First-principles data

Compound  Symmetry  System  lab value  Functional  Calculated energy gap [eV]
ordered In$_{0.5}$Ga$_{0.5}$P  P3m1  shear strain of +5.4% between the [1$\bar{1}$00] and [11$\bar{2}$0] directions  In0.5Ga0.5P (phase not stated): band gap 1.83 eV (p-type layer in tandem cell)  PBE0@PBE  1.93